an O vacancy with added N near the interface of amorphous HfO2 on amorphous In2O3, 2.0 Å into the amorphous HfO2 from interface 1 | DFT (r2SCAN) (remark: one site in one model; one charge is only metastable; the defect moves or rebonds away from this site; includes a wider rearrangement of the stack; the same calculation in HSE06 missed its lab check) | defect level (+4/+3) above EV of a-In2O3 1.41 eV | defect level (+4/+1) above EV of a-In2O3 1.17 eV